Computed values

crystal	space group	theory	enthalpy of formation [eV per atom]	observed
RhPt2Sn4	R-3m	r²SCAN	-0.49	-
Au$_2$Ba$_7$N$_2$	No. 12	r²SCAN	-0.53	-
Co$_5$P$_2$Zr	No. 71	r²SCAN	-0.52	-
Au$_2$GeLaSi	No. 107	r²SCAN	-0.68	-
Cd$_2$MgYb	No. 225	r²SCAN	-0.31	-
Y2Ni3CuGe4	P-4m2	r²SCAN	-0.68	-
LaPtGaN	P4/nmm	r²SCAN	-1.15	-
CaNbO$_6$Sb	No. 163	r²SCAN	-2.53	-
LaTmS3	P21/m	r²SCAN	-2.48	-
MoNa$_2$S$_4$	No. 11	r2SCAN+rVV10	-0.94	-
AgAu$_3$Ca$_2$Ga$_4$	No. 115	r²SCAN	-0.55	-
Br$_4$Cs$_2$O$_2$Pu	No. 14	r2SCAN+U	-2.05	-
BiSb$_5$Y$_6$	No. 12	r2SCAN+rVV10	-1.36	-
AgSc$_4$	No. 12	r²SCAN	-0.05	-
LaCuAsO	P4/nmm	r²SCAN	-1.94	-
GaZr	No. 141	r²SCAN	-0.72	-
CaZrZn	I4/mmm	r²SCAN	-0.11	-
Cs2YbCuCl6	Fm-3m	r2SCAN+rVV10	-2.13	-
AgBr$_4$KLi$_2$	No. 121	r2SCAN+rVV10	-1.38	-
AlBe$_2$F$_8$K	No. 166	r²SCAN	-3.54	-
MoSi$_2$V$_5$	No. 115	r²SCAN	-0.51	-
Cu$_2$Sn$_3$	No. 194	r²SCAN	0.07	-
As$_4$HfPd$_4$TiZr	No. 6	r²SCAN	-0.84	-
CdSe	No. 176	r2SCAN+rVV10	-0.60	CdSe (P63mc): formation enthalpy -32.6 kcal/mol (300 K)
NiPrSb$_2$	No. 129	r²SCAN	-0.81	-
Ba$_3$Cu$_2$K$_2$S$_{10}$Sb$_2$	No. 12	r2SCAN+rVV10	-1.24	-
CuMg$_3$PdPtY$_3$	No. 174	r²SCAN	-0.64	-
Li3Cu4NiO8	C2/m	r2SCAN+U	-1.22	-
F$_5$SrV	No. 15	r2SCAN+U	-3.65	-
C$_6$Ga$_2$Mn$_{21}$	No. 5	r²SCAN	0.01	-
AgAu$_5$Bi	No. 123	r²SCAN	0.03	-
LaNi$_3$Zn$_2$	No. 191	r²SCAN	-0.36	-